* amorphous In-Ga oxide (In:Ga = 1:2), 24 In atoms, defect-free, quenched sample 8: r2SCAN with semicore states (remark: such values missed their lab check, which had only other elements; a learned potential made the glass) mean absolute C_Q(¹¹⁵In) (all sites) 228 MHz, ¹¹⁵In QCC C_Q (mean magnitude over the 14 atoms with an oxygen coordination number of 5) 203 MHz, ¹¹⁵In QCC C_Q (mean magnitude over the 9 atoms with an oxygen coordination number of 6) 259 MHz